Computed values

r²SCAN molecular dynamics gives the recoil ejection of AlBr from the surface of pristine Al(111) after an uptake of 4.8 Br atoms nm⁻² (outward-normal kick to the whole AlBr group incl. shared ligands, 7 Al-Al and 1 Br-Al bonds to the surface, Al 3.38 Å below the highest atom, 0.83 nm² cell, 0 K, single trajectory at 3.276 eV recoil) a restoring force on AlBr at 23.26 fs of 1.17 eV/Å, a restoring force on AlBr at 46.64 fs of 1.06 eV/Å, a restoring force on AlBr at 73.91 fs of 0.99 eV/Å, a restoring force on AlBr at 101.18 fs of 1.00 eV/Å, a restoring force on AlBr at 140.14 fs of 0.88 eV/Å and a restoring force on AlBr at 186.89 fs of 0.53 eV/Å.